First-principles data

## Mg3BeSeTe3 in Pmm2
ωB97X results
calculated Eg^dir: 7.213 eV